DFT results

When AgKMgSSe (P$\bar{1}$, No. 2) is calculated with r²SCAN+D3(BJ), the electron band mass is 0.44 mₑ.
We ran HSE06 hybrid DFT on Ba$_3$Lu$_2$Se$_6$ (I4/mmm, No. 139) and found that its electron band mass is 0.83 mₑ.
When C$_2$LiN$_3$ (Cmcm, No. 63) is calculated with DFT-LDA (remark: doubtful), the electron band mass is 1.04 mₑ.
We ran HSE06 hybrid DFT on Al2CdGeSbAs3 (Cm, #8) and found that its electron band mass is 0.10 mₑ.
When Ca$_2$CdS$_3$ (Immm, No. 71) is calculated with r2SCAN meta-GGA, the electron band mass is 0.49 mₑ.
When CsNbS$_2$ (P$\bar{6}$m2, No. 187) is calculated with r2SCAN meta-GGA (remark: doubtful: the gap is so narrow that the bands may be inverted), the electron band mass is 0.76 mₑ.
We ran WC on BiCsKS$_4$Sc (P2/m, No. 10) (remark: doubtful) and found that its electron band mass is 0.80 mₑ.
We ran DFT (PBEsol) on Ag$_4$C$_2$OS$_5$ (P1, No. 1) and found that its electron band mass is 0.63 mₑ.
We ran r²SCAN+SOC on CaS$_2$Sr (R$\bar{3}$m, No. 166) and found that its electron band mass is 0.42 mₑ.
When the rubidium potassium hydride RbKH2 (R3m) is calculated with WC, the electron band mass is 0.47 mₑ.
We ran HSE06 hybrid DFT on Na$_3$S$_4$Ta (I$\bar{4}$2m, No. 121) and found that its electron band mass is 1.02 mₑ.
We ran DFT (PBEsol) on AuMgRbSe$_2$ (P2/c, No. 13) (remark: doubtful: it relaxed to a cell whose proportions differ from the given one's by over 8%) and found that its electron band mass is 0.32 mₑ.
When Ba$_2$O$_6$PbSn (C2/m, No. 12) is calculated with DFT (PBEsol), the electron band mass is 0.47 mₑ.
When Al$_2$HfPbSe$_6$ (R$\bar{3}$, No. 148) is calculated with HSE06 hybrid DFT (remark: doubtful), the electron band mass is 0.60 mₑ.
We ran r2SCAN meta-GGA on Al$_3$Ga$_2$In$_2$N$_7$ (R3m, No. 160) and found that its electron band mass is 0.20 mₑ.
We ran r2SCAN meta-GGA on AsCsKNa (P$\bar{3}$m1, No. 164) and found that its electron band mass is 0.17 mₑ.
We ran DFT (PBEsol) on Ag$_2$AlBSeTe$_3$ (P1, No. 1) and found that its electron band mass is 0.12 mₑ.
When O$_4$SiZn$_2$ (Cmmm, No. 65) is calculated with PBEsol+D3(BJ), the electron band mass is 0.25 mₑ.
We ran r2SCAN meta-GGA on Ba$_2$O$_4$Pt (Cmmm, No. 65) (remark: doubtful) and found that its electron band mass is 2.36 mₑ.
We ran mBJ on AlC$_2$CsO$_6$ (R$\bar{3}$, No. 148) (remark: doubtful) and found that its electron band mass is 1.98 mₑ.
We ran r2SCAN meta-GGA on LiNaRb$_2$S$_2$ (P$\bar{4}$m2, No. 115) and found that its electron band mass is 0.32 mₑ.
We ran HISS on Au$_2$BiNa$_4$P (Amm2, No. 38) (remark: doubtful) and found that its electron band mass is 0.15 mₑ.
We ran r2SCAN meta-GGA on Cl$_3$CsSn (I4/mcm, No. 140) and found that its electron band mass is 0.21 mₑ.
We ran DFT-LDA on Br$_2$HLu (P6$_3$/mmc, No. 194) and found that its electron band mass is 0.74 mₑ.